First-principles data

At the scalar-relativistic ωB97M-V level, the S–Br pair (neutral atoms, isolated) (lowest electronic state found, head-on collision, by centre-of-mass energy) (remark: not checked against measurements) shows a distance of closest approach (at 1 eV) of 1.689 Å, a distance of closest approach (at 3 eV) of 1.621 Å, a distance of closest approach (at 10 eV) of 1.474 Å, a distance of closest approach (at 30 eV) of 1.279 Å, a distance of closest approach (at 100 eV) of 1.014 Å and a distance of closest approach (at 300 eV) of 0.748 Å.

According to scalar-relativistic r2SCAN, the Cr–Sb pair (neutral atoms, isolated) (lowest electronic state found, head-on collision, by centre-of-mass energy) (remark: not checked against measurements) has a distance of closest approach (at 1 eV) of 1.972 Å, a distance of closest approach (at 3 eV) of 1.861 Å, a distance of closest approach (at 10 eV) of 1.657 Å, a distance of closest approach (at 30 eV) of 1.409 Å, a distance of closest approach (at 100 eV) of 1.124 Å and a distance of closest approach (at 300 eV) of 0.857 Å.

At the scalar-relativistic LDA level, the Y–Ba pair (neutral atoms, isolated) (lowest electronic state found, head-on collision, by centre-of-mass energy) (remark: not checked against measurements) shows a distance of closest approach (at 1000 eV) of 0.705 Å and a distance of closest approach (at 3000 eV) of 0.502 Å.

At the scalar-relativistic r2SCAN level, an isolated pair of neutral K and Hf atoms (lowest electronic state found, head-on collision, by centre-of-mass energy) (remark: not checked against measurements) shows a distance of closest approach (at 300 eV) of 0.835 Å, a distance of closest approach (at 1000 eV) of 0.599 Å and a distance of closest approach (at 3000 eV) of 0.4262 Å.